Simulation summary

1. BaNi3Zn2 (P6/mmm): r2SCAN meta-GGA density of states within about 0.2 eV of the Fermi level 0.411 states/eV per atom, Drude plasma energy (mean over directions) 4.443 eV, Drude plasma energy (in the basal plane) 3.050 eV, Drude plasma energy (along c) 6.373 eV, resistivity times mean free path, ρλ (mean over directions) 15.09 10⁻¹⁶ Ω m², resistivity times mean free path, ρλ (in the basal plane) 26.44 10⁻¹⁶ Ω m²
2. GaAlAsSb (P3m1, No. 156), at 4 GPa: PET-OMAD-S (machine-learned potential) mean lattice thermal conductivity at 300 K 18.34 W/(m K), lattice thermal conductivity across the c axis at 300 K 19.58 W/(m K), lattice thermal conductivity along the c axis at 300 K 15.85 W/(m K), mean lattice thermal conductivity at 300 K with a single isotope of each element 18.59 W/(m K)
3. Ag₂PdSn (Amm2, No. 38), fixed Ag₂InSn cell: HISS computed band gap 0.0 eV
4. InB₄NAs₄ (R3m, No. 160): vdW-DF2 computed band gap 0.0 eV
5. MgAsPN₄ (Cc, No. 9): DFT (PBEsol) (remark: doubtful) hole mass (harmonic mean over directions) 1.668 m_e
6. TiV₄W (F-43m, No. 216), -1% (001) biaxial strain: TM volume 14 Å³/atom
7. CsNaAg₂Te₂ (P-3m1, No. 164): r²SCAN+D3(BJ) computed smallest direct gap 1.095 eV
8. Ta₂MoB₄ (Immm, No. 71): r²SCAN+SOC density of states within about 0.2 eV of the Fermi level 0.328 states/eV per atom
9. CrRh₂ (P6₃/mmc, No. 194): SevenNet-l3i5 (machine-learned potential) volume 14 Å³/atom
10. FeN (I4/mmm): DFT (PBEsol) lattice constant a 2.840 Å, lattice constant c 4.006 Å, density 7.180 g/cm³, mean distance to the nearest neighbour 2.003 Å
11. BaHSBr (P63mc): r²SCAN+D3(BJ)-ATM static permittivity 7
12. Rb4SeTe (R-3m), -3.6% biaxial strain in the (11-20) plane: evGW0@r²SCAN computed smallest direct gap 3.762 eV
13. CaHfN2 (R-3m): r2SCAN meta-GGA density 6.435 g/cm³, mean distance to the nearest neighbour 2.189 Å, lattice constant a 3.367 Å, lattice constant c 19.44 Å, mean distance from the Ca site to its 2 nearest neighbours 2.181 Å
14. Ca₅Te₃SSe (Cm, No. 8): SevenNet-0 (machine-learned potential) shear modulus (Hill average) 21.49 GPa, Young's modulus (Hill average) 55.10 GPa, Poisson's ratio (Hill average) 0.282, longitudinal speed of sound in a polycrystal 4.273 km/s, transverse speed of sound in a polycrystal 2.355 km/s, elastic Debye temperature 252.2 K
15. hexagonal Be₃N₂: PET-OMAD-S (machine-learned potential) shear modulus (Hill average) 173.4 GPa, Young's modulus (Hill average) 411.9 GPa, elastic constant C11 472.4 GPa, elastic constant C12 137.1 GPa, elastic constant C13 81.04 GPa, elastic constant C33 442.6 GPa
16. BaPbWO₆ (P312, No. 149): r2SCAN meta-GGA density 6.984 g/cm³, mean distance to the nearest neighbour 2.046 Å, lattice constant a 5.539 Å, lattice constant c 5.587 Å, mean distance from the Ba site to its 6 nearest neighbours 2.739 Å